bare amorphous Al2O3, surface Al atom (bonded to 4 O; 2.4 Å below the adsorbate-free surface's top heavy atom) beside intact adsorbed AlCl3, coverage 0.90 per nm² by r2SCAN on r2SCAN+rVV10 geometries (remark: one small patch, and a learned potential made the glass; partly dissociated, with a bond stretched by over 18%; a bond of the surface opens) → ground-state partial charge on Al from Bader analysis 2.48 e, Bader charge on core-ionised Al, counting the hole's positive charge 2.94 e